CrSiO₃ (Pmma), in the unit cell of ZnSiO₃ by r2SCAN+rVV10 → mean distance to the nearest neighbour 1.693 Å, mean distance from the Cr site to its 4 nearest neighbours 1.974 Å
baddeleyite titanium dioxide, in the unit cell of VO₂ by DFT-r2SCAN → mean distance to the nearest neighbour 1.910 Å, mean distance from the Ti site to its 7 nearest neighbours 1.991 Å
PbCdAu₂S₃Te (Cm) by DFT-PBEsol (remark: doubtful: the cell's symmetry or starting geometry may have kept it from a lower structure) → mean distance to the nearest neighbour 2.512 Å, mean distance from the Au site to its 4 nearest neighbours 2.506 Å
Ga₄CoRuSc₃ (P-6), -2.4% equibiaxial strain in (0001), other strain components zero by DFT-r2SCAN → mean distance to the nearest neighbour 2.571 Å, shortest distance from Sc to its first shell of neighbours 2.603 Å, longest distance from Sc to its first shell of neighbours 3.249 Å
NiPt₆Fe (P4/mmm), +2% equibiaxial strain in (001), other strain components zero by DFT-PBEsol → mean distance to the nearest neighbour 2.736 Å, shortest distance from Fe to its first shell of neighbours 2.734 Å, longest distance from Fe to its first shell of neighbours 2.770 Å
CePd2Zn3 (P6/mmm), on the lattice of CeFe2Zn3 by DFT-PBEsol → mean distance to the nearest neighbour 2.580 Å, mean distance from the Pd site to its 12 nearest neighbours 2.721 Å
Pb₃Cu₃Se₅Te (P3m1), in the unit cell of Sn₃Pb₃Se₅Te by DFT-r2SCAN → mean distance to the nearest neighbour 2.810 Å, mean distance from the Cu site to its 6 nearest neighbours 2.811 Å
PtNiMg₄S₈ (C2/m), ε = +1.6% along [100], all other strain components zero by DFT-r2SCAN → mean distance to the nearest neighbour 2.382 Å, shortest distance from S to its first shell of neighbours 2.305 Å, longest distance from S to its first shell of neighbours 2.615 Å
AlIn₄N₄Sb (R3m), +2% equibiaxial strain in (0001), other strain components zero by DFT-r2SCAN → mean distance to the nearest neighbour 2.163 Å, shortest distance from Al to its first shell of neighbours 1.863 Å, longest distance from Al to its first shell of neighbours 2.056 Å
GaInB₂As₄ (P1), +1.5% equibiaxial strain in (001), other strain components zero by DFT-r2SCAN → mean distance to the nearest neighbour 2.266 Å, shortest distance from In to its first shell of neighbours 2.549 Å, longest distance from In to its first shell of neighbours 2.571 Å
Cd₂SrK₂Te₄ (C2/m), -2.4% equibiaxial strain in (010), other strain components zero by DFT-HSE06 → mean distance to the nearest neighbour 3.039 Å, shortest distance from Te to its first shell of neighbours 2.758 Å, longest distance from Te to its first shell of neighbours 2.967 Å
Pd₆Ta₇ (R-3m), in the unit cell of Ta₇Ag₆ by DFT-PBEsol → mean distance to the nearest neighbour 2.711 Å, mean distance from the Pd site to its 12 nearest neighbours 2.842 Å